Calculated properties

Compound & Functional & Remark & E_a from the adsorbed reactant [eV] \\
\hline
loss of one H atom from adsorbed SiHF to the Ir(100) surface, leaving SiF* and H* & rev-vdW-DF2 & this method missed its lab check; the saddle is mainly another motion than the bond's breaking & 0.02 \\